Computed values

Task: estimate the r²SCAN+rVV10 result for LaGaSn [P3m1].
Answer: E_f -0.8 eV atom⁻¹

Q: What does RPBE give for the (111) surface of NiGeSi [F-43m] (no spin)?
A: The surface energy γ is 0.7 J/m2.

Task: estimate the DFT-r2SCAN result for interstitial N in CuGe12Si16P3 [P1].
Answer: lattice volume expansion due to a single nitrogen interstitial 4.0 Å^3 and total magnetic moment of the cell with one extra N atom relative to the pristine cell 0.00 μB

Task: estimate the DFT-r2SCAN result for Sn15Fe48Ge [Fmm2, #42].
Answer: E_f 0.1 eV atom⁻¹